First-principles data

At the PET-MAD, by classical dynamics level, Li3BP2O8 (P-1) (element: Li, temperature: 600, vacancies: 2) shows a log₁₀ σ_Li (ionic, 600 K, 2% of Li sites vacant, universal-potential MD, value or upper limit) of -1.53 S/cm and a Li diffusion activation energy E_a (2% of Li sites vacant, MD with a universal MLIP) of 0.46 eV.
According to r²SCAN+DMFT at 600 K with a fixed double counting, Nb2FeAl3 (P63/mmc) has a magnetic-ion character at the poorer band edge in DMFT, set to 0 if gapless or if a wide band determines the gap of 0.00 %.
At the r2SCAN level, Nb5Se4 (I4/m) shows a volume per atom of 18.9 A^3/atom.
According to r2SCAN, HfGe2 (Cmcm) has a D_calc of 10.07 g/cm^3, a ΔE vs. competing phases of -20 meV/atom, a cohesive energy per atom of 5.19 eV/atom and a D(E_F) of 0.26 per eV per atom.